* Ni2P4Pd2Ti3 (Pm): r2SCAN mean first-shell distance ⟨R⟩ for the Ti site 2.819 angstrom